First-principles data

polar orthorhombic hafnia in Pca2<sub>1</sub>, no. 29, zirconium–nitrogen defect pair (ZrHf–NO), charge 0, spin 1/2, on the O site with 3 Hf at a mean 2.10 Å, about C1 symmetry, nucleus: Hf with 6 O at 2.04 to 2.26 Å and 1 N at 2.18 Å, 2.18 Å from the atom with the most spin
functional: r2SCAN on HSE06 geometries
remark: the electron may be partly the host's own
N↑ − N↓ in the atom's Voronoi cell: -0.007 electrons

HfZrO4 in Pc, Cr on Hf's site, polar orthorhombic phase, Hf and Zr in alternate (001) planes, charge 0, spin 1, about C1 symmetry, nucleus: Cr with 6 O at 1.79 to 2.15 Å, part of the defect and with the most spin
functional: DD-PBE0 on HSE06 geometries
N↑ − N↓ in the atom's Voronoi cell: 2.047 electrons

4H-silicon carbide, gallium–fluorine defect pair (GaSi–FC), 4H polytype, charge +1, spin 1/2, on the hexagonal site of Si and the quasi-cubic site of C, about C1 symmetry, nucleus: F with 2 Si at 1.87 to 1.88 Å, part of the defect, 2.57 Å from the atom with the most spin
functional: r2SCAN on HSE06 geometries
remark: this charge is never the stable one
N↑ − N↓ in the atom's Voronoi cell: 0.117 electrons

silicon, nickel–zinc defect pair (Ni<sub>i</sub>–Zn<sub>Si</sub>), charge -1, spin 1/2, about Cs symmetry, nucleus: Si with 4 Si at 2.33 to 2.36 Å, 4.52 Å from the atom with the most spin, mean of 2 alike
functional: PBEsol on HSE06 geometries
N↑ − N↓ in the atom's Voronoi cell: 0.022 electrons

wurtzite AlN in P63mc, Ti on Al's site next to interstitial H, charge -1, spin 1/2, about Cs symmetry, nucleus: Al with 4 N at 1.83 to 1.91 Å, 3.17 Å from the atom with the most spin, mean of 2 alike
functional: r2SCAN on HSE06 geometries
N↑ − N↓ in the atom's Voronoi cell: 0.007 electrons

gallium phosphide, gold on the gallium site (AuGa), charge +1, spin 3/2, about Td symmetry, nucleus: P with 4 Ga at 2.36 to 2.37 Å, 5.95 Å from the atom with the most spin, mean of 12 alike
functional: DD-PBE0 on HSE06 geometries
remark: the ground state is unsure
N↑ − N↓ in the atom's Voronoi cell: 0.041 electrons